First-principles data

With GGA-PBEsol, we obtain for the (Nb_i + V_Co) complex in CoSi2 (cobalt disilicide) (No. 225) (in a hole beside the vacant site) (remark: not checked against measurements) a formation energy relative to that of off-center Nb on Co's site of -0.35 eV, a formation energy above that of the most favorable Nb site, at the Co-rich extreme where the formation energy of a native defect falls to zero of 1.41 eV, a formation energy above that of the most favorable Nb site, at the Si-rich extreme where the formation energy of a native defect falls to zero of 0.55 eV and a ΔE_f relative to the most stable Nb site (midpoint chemical potentials) of 0.98 eV.